DFT results

(010)-oriented Ag5F6 surface (space group C2/m, no. 12), 4.9 Å thick film / HISS (remark: doubtful: it includes the strain energy of another functional's geometry) / surface energy 0.50 J/m²
Br4InK2Na (space group P2/m, no. 10), Mg incorporated on the Na sublattice (MgNa), 1 of 4 replaced / PBEsol (remark: doubtful: the moment doesn't fit the electron count, so bands are partly filled on this k-mesh) / net spin moment of the cell 0.666 μB / largest spin moment on one atom 0.044 μB